Computed values

- Mg₂CdZn₂Te₅ (magnesium cadmium zinc telluride) (Imm2, orthorhombic): r²SCAN mass per unit volume 4.838 g/cm^3, average nearest-neighbor distance 2.732 Å, lattice constant a 4.472 Å, b 4.477 Å, unit-cell edge length c 31.88 Å, average nearest-neighbor distance at the 4-coordinate Te site 2.748 Å
- Ni₂PtPd intermetallic (Pmmm, orthorhombic): GGA-PBE mass per unit volume 13.05 g/cm^3, average nearest-neighbor distance 2.633 Å, lattice constant a 2.712 Å, b 3.626 Å, unit-cell edge length c 5.421 Å, average nearest-neighbor distance at the 12-coordinate Ni site 2.663 Å
- Sc₂GaY₃N₆ (scandium gallium yttrium nitride) (Cm, monoclinic): GGA-PBEsol mass per unit volume 5.492 g/cm^3, average nearest-neighbor distance 2.156 Å, lattice constant a 13.92 Å, b 3.351 Å, unit-cell edge length c 6.822 Å, cell angle beta (conventional cell) 104.1 degrees
- Mo₄Al₂CN (P3̄m1, trigonal): GGA-PBEsol mass per unit volume 7.455 g/cm^3, average nearest-neighbor distance 2.271 Å, lattice constant a 2.956 Å, unit-cell edge length c 13.65 Å, average nearest-neighbor distance at the 3-coordinate Mo site 2.105 Å
- Sn2CdZnO4 (P4/mmm): GGA-PBEsol mass per unit volume 7.210 g/cm^3, average nearest-neighbor distance 2.375 Å, lattice constant a 4.820 Å, unit-cell edge length c 4.751 Å, average nearest-neighbor distance at the 6-coordinate Sn site 2.398 Å
- SrPbTi₂O₆ (strontium lead titanium oxide) (Fm3̄m, cubic): GGA-PBEsol mass per unit volume 6.749 g/cm^3, average nearest-neighbor distance 2.118 Å, lattice constant a 7.823 Å, average nearest-neighbor distance at the 12-coordinate Pb site 2.766 Å
- MnCo₃ intermetallic (Pm3̄m, cubic): GGA-PBEsol (remark: not the ground state; doubtful) mass per unit volume 9.678 g/cm^3, average nearest-neighbor distance 2.413 Å, lattice constant a 3.413 Å, min. NN distance for Co 2.413 Å
- LaTiPt₂ intermetallic (Fm3̄m, cubic): GGA-PBE (remark: not the ground state) mass per unit volume 11.63 g/cm^3, average nearest-neighbor distance 2.991 Å, lattice constant a 6.907 Å, average nearest-neighbor distance at the 8-coordinate La site 2.991 Å
- PbBr2 (P-3m1): rev-vdW-DF2 mass per unit volume 5.750 g/cm^3, average nearest-neighbor distance 3.058 Å, lattice constant a 4.414 Å, unit-cell edge length c 6.282 Å, average nearest-neighbor distance at the 4-coordinate Pb site 3.058 Å; vs expt.: PbBr2 (orthorhombic, Pnma): density = 6.69 g/cm³ (298 K)
- WN (tungsten nitride) (P6₃mc, hexagonal): GGA-PBEsol mass per unit volume 16.42 g/cm^3, average nearest-neighbor distance 2.155 Å, lattice constant a 5.675 Å, unit-cell edge length c 5.740 Å, average nearest-neighbor distance at the 6-coordinate W site 2.180 Å; vs expt.: WN (hexagonal, P-6m2): density = 15940 kg/m³
- BeHg₂Cd₂Te₅ (beryllium mercury cadmium telluride) (R3m, rhombohedral): GGA-PBE mass per unit volume 6.239 g/cm^3, average nearest-neighbor distance 2.748 Å, lattice constant a 4.563 Å, unit-cell edge length c 56.37 Å, average nearest-neighbor distance at the 4-coordinate Cd site 2.843 Å
- zincblende SiC: GGA-PBEsol mass per unit volume 3.220 g/cm^3, average nearest-neighbor distance 1.887 Å, lattice constant a 4.357 Å, min. NN distance for Si 1.887 Å; vs expt.: density = 3.21 g/cm³ (β (3C), 293 K), a = 4.36 Å (3C, 300 K)
- MoNbCN (P3m1): GGA-PBE mass per unit volume 8.334 g/cm^3, average nearest-neighbor distance 2.196 Å, lattice constant a 2.938 Å, unit-cell edge length c 5.728 Å, average nearest-neighbor distance at the 6-coordinate Mo site 2.179 Å
- YInN₂ (yttrium indium nitride) (P4/nmm, tetragonal): GGA-PBE mass per unit volume 6.891 g/cm^3, average nearest-neighbor distance 2.307 Å, lattice constant a 3.443 Å, unit-cell edge length c 9.418 Å, average nearest-neighbor distance at the 6-coordinate Y site 2.422 Å
- ordered Zr₀.₅Ti₀.₅S₂ (P4/nbm, tetragonal): GGA-PBE mass per unit volume 3.732 g/cm^3, average nearest-neighbor distance 2.397 Å, lattice constant a 6.297 Å, unit-cell edge length c 6.000 Å, d_avg (S site to first-shell neighbours) 2.339 Å
- CdIn₂SiO₆ (P6̄m2, hexagonal): r²SCAN mass per unit volume 6.109 g/cm^3, average nearest-neighbor distance 1.932 Å, lattice constant a 3.458 Å, unit-cell edge length c 12.23 Å, average nearest-neighbor distance at the 5-coordinate Si site 1.851 Å